Calculated properties

With MACE-MPA-0 (machine-learned potential), we obtain for Hf3 Sc1 Ta2 in P-62m, No. 189 (remark: without LO-TO splitting) a top zone-centre optical mode of 142 cm⁻¹.

With r2SCAN meta-GGA, we obtain for Co1 Fe2 Pb1 in F-43m, No. 216 a computed E$_{gap}$ of 0.0 eV.

Calculations on Ba2PdGe in R3m with PET-OMat-S (machine-learned potential) yield a softest optical mode frequency at q = 0 (negative if unstable) of 48.69 cm⁻¹.

With HSE06+D3, we obtain for Al1 As1 Se1 Si1 in P3m1, No. 156 (+2% uniaxial strain along [11-20], other dimensions held) a computed E$_{gap}$ of 1.6 eV.

Calculations on Al4 Sc1 Ta2 in I4/mmm, No. 139 with r2SCAN meta-GGA yield an average DOS within approximately ±0.2 eV of the Fermi level of 0.366 states/eV per atom.

Calculations on Hf4CuGeC2 in P-6m2 with DFT-LDA (remark: doubtful: the average over energy may be far from the value at the Fermi level itself, and can even change the other way) yield an average DOS within approximately ±0.2 eV of the Fermi level of 0.477 states/eV per atom.

With HSE06 hybrid DFT, we obtain for Ag2InAlSe4 in I-4 a computed lowest direct bandgap of 1.599 eV.

Calculations on Al1 O2 Sb1 in C2/m, No. 12 with HISS yield a volume of 13 Å^3/atom.